Computed values

Crystal & Space group & Theory & Remark & Result \\
\hline
potassium lithium selenide KLiSe & Pnma, No. 62 & optPBE-vdW & - & hole mass (harmonic mean over directions) 0.789 m_e \\
titanium tin sulfide TiSnS$_{4}$ & I$\bar{4}$, No. 82 & DFT-LDA & - & hole mass (harmonic mean over directions) 0.710 m_e \\
NaIF$_{2}$ & P6$_{3}$/mmc, No. 194 & DFT (PBEsol) & - & hole mass (harmonic mean over directions) 0.793 m_e \\
In$_{3}$GaP$_{2}$Sb$_{2}$ & C2, No. 5 & r2SCAN meta-GGA & - & hole mass (harmonic mean over directions) 0.093 m_e; highest zone-centre vibration of the computed cell 330.9 cm⁻¹; energy of mixing from In2PSb and Ga2PSb in the I-42d structure 8.563 meV/atom \\
ScInW2N6 & Pm & MGGAC & doubtful & hole mass (harmonic mean over directions) 0.883 m_e \\
cesium silver rhodium fluoride Cs$_{2}$AgRhF$_{6}$ & Fm$\bar{3}$m, No. 225 & r2SCAN meta-GGA & doubtful & hole mass (harmonic mean over directions) 6.967 m_e \\
indium gallium antimonide In$_{2}$GaSb$_{3}$ & I$\bar{4}$m2, No. 119 & HSE06 hybrid DFT & doubtful: the gap is so narrow that the bands may be inverted & hole mass (harmonic mean over directions) 0.043 m_e \\
Sr$_{2}$ZnCdO$_{2}$S$_{2}$ & Cm, No. 8 & r2SCAN+D3(BJ) & - & hole mass (harmonic mean over directions) 0.584 m_e \\
KSr$_{2}$O$_{6}$I & R$\bar{3}$, No. 148 & optB86b-vdW & - & hole mass (harmonic mean over directions) 2.680 m_e \\
scandium indium gallium nitride ScInGaN$_{3}$ & P3m1, No. 156 & WC & - & hole mass (harmonic mean over directions) 0.647 m_e \\
Hf$_{2}$N$_{2}$Se & Immm, No. 71 & TPSS & - & hole mass (harmonic mean over directions) 0.374 m_e \\
rubidium potassium sodium antimonide RbKNaSb & P6$_{3}$mc, No. 186 & r2SCAN meta-GGA & - & hole mass (harmonic mean over directions) 0.775 m_e \\
Zr3PtS4Se2Te2 & P1 & rVV10 & doubtful: the gap is so narrow that the bands may be inverted & hole mass (harmonic mean over directions) 0.406 m_e \\
Ca4MgTe4S & Immm & DFT (PBEsol) & - & hole mass (harmonic mean over directions) 0.576 m_e; shear modulus (Hill average) 27.58 GPa; Young's modulus (Hill average) 68.60 GPa; highest zone-centre vibration of the computed cell 265.3 cm⁻¹; Poisson's ratio (Hill average) 0.244; longitudinal speed of sound in a polycrystal 4.379 km/s \\
indium rhodium fluoride InRhF$_{6}$ & R$\bar{3}$, No. 148 & r2SCAN+SOC & doubtful & hole mass (harmonic mean over directions) 9.134 m_e \\
vanadium cobalt silicide VCoSi & F$\bar{4}$3m, No. 216 & AM05 & - & hole mass (harmonic mean over directions) 0.676 m_e \\
Ca$_{4}$Si$_{2}$SeS$_{7}$ & Pm, No. 6 & r2SCAN+D3(BJ) & - & hole mass (harmonic mean over directions) 1.045 m_e \\
strontium zinc oxide SrZn$_{2}$O$_{3}$ & Cmmm, No. 65 & HSE12s & doubtful & hole mass (harmonic mean over directions) 0.836 m_e \\
CsGaGeBrCl$_{5}$ & P1, No. 1 & DFT (PBEsol) & doubtful & hole mass (harmonic mean over directions) 5.555 m_e \\
KBrCl$_{2}$ & R$\bar{3}$m, No. 166 & LDA (VWN) & - & hole mass (harmonic mean over directions) 1.616 m_e \\
GaB$_{4}$As$_{2}$P$_{2}$Sb & P1, No. 1 & MS-B86bl & - & hole mass (harmonic mean over directions) 0.267 m_e; energy of mixing from GaB4P4Sb and GaB4As4Sb in the I-4 structure 2.523 meV/atom \\
lead aluminum tantalum oxide Pb$_{2}$AlTaO$_{6}$ & R$\bar{3}$, No. 148 & r2SCAN meta-GGA & - & hole mass (harmonic mean over directions) 0.464 m_e \\
zirconium lead oxide Zr$_{3}$PbO$_{8}$ & P$\bar{4}$3m, No. 215 & MVS & doubtful & hole mass (harmonic mean over directions) 1.577 m_e \\
aluminum arsenate (AlAsO$_{4}$) & Fd$\bar{3}$m, No. 227 & mBJ & - & hole mass (harmonic mean over directions) 1.940 m_e \\